Crystal & Space group & Case & Method & Remark & Result \\
\hline
reaction Ru(PhEt)(chd)* + O* → Ru(chd)* + cyclo[C(CH2CH3)CH(O)CHCHCHCH]* on Ru(10-11) & - & PhEt: ethylbenzene, chd: 1,3-cyclohexadiene & optB88-vdW//rev-vdW-DF2 & the same calculation in rev-vdW-DF2 missed its lab check; an adsorbed state has a lower form, perhaps behind a barrier; a lower path, on which other bonds change too, may exist; only an estimate, as no saddle converged & activation energy relative to the separately adsorbed reactants 1.44 eV \\
yttrium & P6$_{3}$/mmc & (10$\bar{1}$0) cleavage, split where the atomic layer spacing is 2.13 Å & PBEsol on rescaled r2SCAN geometries & not checked against measurements & relaxed work of separation W$_{sep}$ in the 1×1 surface cell (both surfaces combined) 2.15 J/m^2; unrelaxed cleavage energy (total for both faces) 2.22 J/m^2; maximum traction under rigid separation (estimated at the r2SCAN peak-traction opening) 9.30 GPa \\
otherwise clean GaP(001)-2×4 with mixed dimers & - & reaction AsH3(g) + Cl* → AsH2* + HCl(g) (exchange with a surface group; the molecule's H atom bonds to the surface group's Cl atom, and the rest of the molecule stays on the surface) at a surface Ga atom, H on an adjacent P atom, 2.36 nm² surface cell & r2SCAN+rVV10 & not checked against measurements; includes a rearrangement of the surface; that state lies past the path's highest saddle & adsorption energy E$_{ads}$ of the reactant (negative = exothermic) -0.94 eV \\
glassy As$_{2}$Se$_{3}$ & - & reaction As-Se + H2 → As-H + H-Se of one molecule with one As-Se bond, bare site, d(As–Se) = 2.52 Å at one site picked for a low product energy, attacked As coordination 3 Se, leaving Se coordination 2 As, ∠ to bond 87° & r2SCAN+rVV10 & a learned potential made the glass & net Bader charge of the arsenic atom under attack 0.54 e; net atomic charge of the leaving Se from Bader analysis -0.42 e \\
periodic (111) heterostructure of alternating BaTiO$_{3}$ and BaZrO$_{3}$ perovskite layers & - & 3:1 cation layers per repeat, no external stress & r2SCAN+rVV10 & not checked against measurements & formation energy relative to 0.75 perovskite BaTiO$_{3}$ + 0.25 perovskite BaZrO$_{3}$ 17.4 meV per formula unit \\
BiSbTe$_{3}$ & P2/m & Mo substituting for Sb (MoSb), ordered phase of the alloy & DD-RSH-CAM & - & shortest Mo–Te separation, defect charge 0 2.84 Å; magnitude of the Mo displacement from its lattice site for defect charge 0 0.22 Å \\
Ti diffusion along the coincidence interface of Rh(111) with Ti-terminated TiN(111) & - & 16:13 coincidence cell, rotation angle 13.9°, TiN strained by -0.4% and -0.4% & RPBE & the same calculation in r2SCAN missed its lab check; an idealized interface & E(substitutional Ti) − E(most stable Ti state there) 0.00 eV \\
short-circuited TiN(111)/Al$_{0.67}$Sc$_{0.33}$N(0001)/TiN(111) capacitor with a wurtzite film and Ti-terminated electrodes & - & 8 cation planes thick, ordered alloy with zigzag chains of the rarer cation, rock-salt TiN strained to fit the film, single domain, with Y in place of all the outermost cations at its top interface, polarized toward the top interface & r2SCAN+rVV10 & the same calculation in HSE06 missed its lab check; the electrode is strained by up to 5.6%; an interface reacted & E$_{C}$ − E$_{F}$ at the interface that the polarisation points away from 0.75 eV; electron injection barrier at the electrode to which the polarization points 1.05 eV; depth of the valence-band maximum below the electrode Fermi level (P away from the interface) 2.62 eV; p-type SBH (polarization into the interface) 2.31 eV \\
wurtzite ZnO with Cd on 25% of the cation sites & - & (0001) film at +3% biaxial strain, one quasi-random Zn36Cd12O48 cell, uniform polarization reversal through the layered hexagonal structure & r2SCAN+rVV10 & - & mean distance moved by the anions relative to the cations 0.984 Å; average effective charge carried by an anion during switching -2.10 e \\
(10$\bar{1}$4) facet of CoCl$_{2}$ & - & ligand transfer Cl* + H(Me2amd) → Me2amd* + HCl (Me2amd = N,N'-dimethylacetamidinate), which hands Me2amd to a top Co atom (originally bonded to 5 Cl), surface unit cell of 1.49 nm² & r2SCAN+rVV10 & the product has a lower form & zero-point energy correction to the reaction energy, from separated reactants to separated products -0.12 eV \\
amorphous SiO$_{2}$ with a free OH surface concentration of 1.4 × 10¹⁴ cm⁻² & - & one impact of a neutral 25 eV Ne atom, incidence along the surface normal, impact parameter 0.34 Å with respect to O at 0.6 Å depth and 1.46 Å with respect to Si at 1.2 Å depth, surface temperature 0 K, depth counted downward from the top host atom & r2SCAN molecular dynamics & one trajectory, not a mean; a learned potential made the glass & shortest projectile–atom distance in the 41.5 fs snapshot 2.53 Å; shortest projectile–atom distance in the 53.5 fs snapshot 2.65 Å; shortest projectile–atom distance in the 101.5 fs snapshot 3.18 Å; shortest projectile–atom distance in the 152.5 fs snapshot 2.25 Å; shortest projectile–atom distance in the 246.5 fs snapshot 2.63 Å; shortest projectile–atom distance in the 324.9 fs snapshot 3.18 Å \\
tin(IV) oxide & P4$_{2}$/mnm & rutile-type structure, shear on (001) along [010], other stresses relaxed & r2SCAN & - & small-strain shear modulus 99 GPa \\
O_i near the a-ZrO$_{2}$/a-Al$_{2}$O$_{3}$ interface & - & 5.3 Å inward from interface 1 in amorphous ZrO$_{2}$, bonded to 1 O + 2 Zr at q = +2 and to 3 Zr at q = -2 & r2SCAN & one site in one model; a metastable level in HSE06; the glass itself may hold the carrier; not converged with the cell's size; its depth differs with its charge; the same calculation in HSE06 missed its lab check & thermodynamic transition level ε(-1/-2) relative to the valence band maximum of amorphous ZrO$_{2}$ 0.30 eV \\
elementary step SiCl$_{4}$(ads) → SiCl$_{3}$(ads) + Cl(ads) on CO-precovered (5.7 nm⁻²) δ-Ni$_{2}$Si(100) with Ni termination, indexed in the b < a < c setting & - & 1.05 nm² surface supercell & rev-vdW-DF2 & this method missed its lab check on clean surfaces' barriers; the layer rearranges into a higher form than its reference, and a lower one may exist; it binds differently on the clean surface; the clean surface's value is doubtful & transition-state destabilization relative to the clean surface, both energies referenced to the gas (positive = less stable) 0.69 eV \\
substitutional W at the Si site 5.0 Å below the Si/Ti-terminated TiSi(210) surface & - & b < c < a setting & r2SCAN+rVV10 on rescaled rev-vdW-DF2 geometries & the same calculation in rev-vdW-DF2 missed its lab check on pure metals & substitution energy of W for Si relative to bulk W and bulk Si 3.41 eV \\
NbAl3 & I4/mmm & Hf on Nb's site, rich limits set by the pure elements or spontaneous vacancies, ignoring other compounds & RPBE on r2SCAN geometries & not checked against measurements & dissolution energy of Hf from bulk Hf (Nb-rich) 0.35 eV; dissolution energy of Hf from bulk Hf (Al-rich) -1.32 eV \\
fcc metallic silver & - & Cr–vacancy complex (CrAg–VAg), at the energy minimum of the migration path & RPBE & a rival form or path lies close; the same calculation in PBEsol missed its lab check & relaxation volume ΔV$_{rel}$ -6.2 Å^3 \\
monoclinic ZrO$_{2}$($\bar{1}$11) hydroxylated to 4.5 bridged OH groups/nm² & - & N atom (bonded to 3 F, and to Zr of the surface) of intact adsorbed NF3, 0.75 nm⁻² coverage & PBEsol ΔSCF on r2SCAN+rVV10 geometries & its lab check passed, but had no case like this; at best metastable, as a reacted form is lower; less sure, as electrons probably drifted into a level that the hole pulls down; functionals disagree widely & N 1s binding energy (referenced to the vacuum level of the adsorbate-free surface, calibrated to one measured line) 411.89 eV \\
gaseous SnF3Cl & - & name: chlorotrifluorotin & binary-encounter-Bethe (BEB) theory on G0W0 levels//ωB97X-D3(BJ) & not checked against measurements & k$_{ion}$ (Maxwellian electrons, k$_{BT}$ = 2 eV) 4.3e-17 m³/s; k$_{ion}$ (Maxwellian electrons, k$_{BT}$ = 3 eV) 6.4e-16 m³/s; k$_{ion}$ (Maxwellian electrons, k$_{BT}$ = 5 eV) 6.5e-15 m³/s; k$_{ion}$ (Maxwellian electrons, k$_{BT}$ = 10 eV) 4.6e-14 m³/s \\
zinc-blende ZnS(110), with one H2S for each top Zn, a third of them split into SH and H & - & band of the S-H stretch of weakly hydrogen-bonded SH2 bonded to Zn (one mode per cell) at the reacting site after the step S-H* + HfCl4 → S-HfCl3* + HCl, 1.2 nm² cell & rev-vdW-DF2 & not checked against measurements; the product may have lower forms & infrared intensity per cell for polarization perpendicular to the surface 1.0 km/mol \\
thermal ALD of CuAl2 on Al-terminated θ-CuAl2(001) from [Cu(Me-amd)]2, then Al(CH3)3, then H2 & - & doses: 10 Pa for 2 s then 100 Pa for 10 s then 100 Pa for 10 s, with 5 s purges, Me-amd: N,N'-dimethylacetamidinate & a mean-field microkinetic model on rev-vdW-DF2 (worse than guessing on published processes) & this model missed its lab check; growth from the precursor alone may be false; the precursor already loosens a ligand as it lands; the model has no sink for the precursor's carbon, so any that stays limits growth; saturation is unsure, as dense layers rebuild the surface; no growth of CuAl2, with solid AlN favoured; that may be false, as this functional puts deposition too far uphill; not yet steady & net growth per cycle of copper at a deposition temperature of 300 °C 0.13 atoms/nm² \\
O vacancy near the Si(001)/SiO$_{2}$ boundary (model no. 2) & - & distance from interface 1 into the amorphous SiO$_{2}$: 5.2 Å & HISS & one site in one model; a metastable level in HSE06; the same calculation in HSE06 missed its lab check & ε(+2/+1) − E$_{VBM}$, Si 0.67 eV \\
adsorbed HI on Rh(111) with preadsorbed Cl at 6.0 atoms/nm² & - & 1.01 nm² surface supercell & optB88-vdW//rev-vdW-DF2 & the same calculation in rev-vdW-DF2 missed its lab check on clean surfaces & adsorption energy (negative values indicate binding) -0.83 eV \\
clean (001) surface of monoclinic HfO$_{2}$ & - & ordered monolayer of the phosphonic acid C6H2F5O3P (R-PO(OH)2 → RPO3H* + H*, R = pentafluorophenyl, H* on a surface anion), 2.53 molecules/nm², 2 per cell & optB88-vdW on rev-vdW-DF2 geometries & not checked against measurements; the surface may rebuild to a lower form; protons moved, so the layer isn't quite the equation's product; includes a rearrangement of the surface & average reaction energy per adsorbate (uncoated surface and gas as reference, negative = favourable) -4.40 eV \\